[a learned potential, on slabs that it relaxed and DFT didn't] TaRh5Bi2 (I4/mmm, no. 139): average surface energy of the equilibrium crystal shape from slabs relaxed with a machine-learned potential rather than DFT = 0.89 J m⁻², relative area of the predominant {hkl} family on the equilibrium crystal shape (ECS), from MLIP-optimized slabs without DFT reoptimization = 65 %, equilibrium crystal shape (ECS) flatness (slabs relaxed by ML potential, not DFT) = 4.13, elongation of the Wulff polyhedron based on surface slabs relaxed by a machine-learned force field instead of DFT = 1, Wulff shape sphericity (MLIP-relaxed slabs, no DFT relaxation) = 0.69
[a learned potential, on slabs that it relaxed and DFT didn't] Ba3IrO6 (P21/c): average surface energy of the equilibrium crystal shape from slabs relaxed with a machine-learned potential rather than DFT = 0.91 J m⁻², relative area of the predominant {hkl} family on the equilibrium crystal shape (ECS), from MLIP-optimized slabs without DFT reoptimization = 37 %, equilibrium crystal shape (ECS) flatness (slabs relaxed by ML potential, not DFT) = 1.11, elongation of the Wulff polyhedron based on surface slabs relaxed by a machine-learned force field instead of DFT = 1.05, Wulff shape sphericity (MLIP-relaxed slabs, no DFT relaxation) = 0.93